Calculated properties

WMoIr₂Co₄ [Amm2] ((001)-plane biaxial strain: +0.5%) was studied in GGA-PBEsol, where its longest distance from Ir to its first shell of neighbours equals 2.712 Å and its strain normal to the (001) plane equals -0.369 %.
Ti₄MnCo [Cmmm] was studied in GGA-PBEsol, where its bulk modulus equals 159 GPa.